At the r²SCAN with HSE06 band edges level, KLi₄NbO₅ (P-1, No. 2) shows a p-type doping limit above the VBM of 0.94 eV and an n-type Fermi-level limit below the conduction band edge of 1.16 eV.